Crystal & Symmetry & Case & Theory & Formation energy [eV/atom] & experiment \\
\hline
(SOCl$_{2}$)(PO$_{2}$Cl$_{3}$) & P1, #1 & - & r²SCAN+rVV10 & -0.9 & - \\
CsCu2Se3 & Cmcm & - & r2SCAN & -0.4 & - \\
BeB$_{4}$O$_{4}$N$_{2}$ & C222, #21 & - & r2SCAN & -2.1 & - \\
SrCaY2O5 & Cmcm, no. 63 & - & PBE & -3.2 & - \\
BaAg$_{2}$Si$_{2}$ & I4/mmm, #139 & nonmagnetic calculation & r2SCAN & -0.3 & - \\
CsNb$_{3}$O$_{2}$N$_{4}$ & Immm, #71 & - & r²SCAN+rVV10 & -1.6 & - \\
boron oxyfluoride (BOF) & Pmc2$_{1}$, #26 & - & r²SCAN+rVV10 & -2.7 & B3O3F3 (phase not stated): formation enthalpy = -2454 kJ/mol (298.15 K, solution calorimetry) \\
V$_{5}$IrSi$_{2}$ & Pmmm, #47 & - & r2SCAN & -0.6 & - \\